formula & system & functional & remark & d_Hf-O (new bond, product state) [Å] \\
\hline
a-HfO$_{2}$ (6.7 OH/nm²) & reaction OH* + iPrOH → OiPr* + H2O (iPrOH = isopropanol), 1.19 nm² cell & r²SCAN+rVV10 & one patch of a glass that a learned potential made & 2.00 \\